Calculated properties

Calculations on CaAl2Te4 (C2/c, No. 15) with r²SCAN+rVV10 yield a bulk modulus K of 27 GPa.
Calculations on BaIrBi (P2_13, No. 198) with r²SCAN yield a volume of 31.4 Å^3/atom.
Calculations on BaCeAl2O6 (P4/mmm, No. 123) with r²SCAN yield a ρ_calc of 6.46 g/cc, an energy relative to competing phases of 112 meV atom⁻¹ and a cohesion energy of 6.36 eV/atom.
With GGA-PBEsol, we obtain for the (100) face of PrPd5Cu2 (I4/mmm, No. 139) a surface formation energy of 1.60 J/m².
Calculations on Li3AsSe4 (I-42m) with r²SCAN yield a net magnetic moment μ of 0.00 μB per atom.
Calculations on sodium hexafluoroarsenate (I4/m, No. 87) with r²SCAN yield a static εr of 3.3.
With the Bethe-Salpeter equation (on r²SCAN's bands, from G0W0's gap), we obtain for potassium orthovanadate (I-43m, No. 217) (gap: G0W0) a calculated lowest dipole-allowed excitonic transition energy (using the G_0W_0 gap) of 4.35 eV.
With HSE, we obtain for Bi2MgI2 (R-3m, No. 166) a calculated band-gap energy of 0.95 eV.